DFT results

| crystal | system | functional | remark | Rice-Wang change in the work of separation per solute atom (negative if embrittling) (solute at its most stable site on either fracture surface) [eV] | change in the work of separation per area (solute at its most stable site on either fracture surface) [J/m²] |
|---|---|---|---|---|---|
| Hf at the [1-10] Σ11 (332) symmetric tilt grain boundary in bcc Mo | one solute atom per 0.93 nm² | r²SCAN | only its sign was checked against measurements | -0.09 | -0.02 |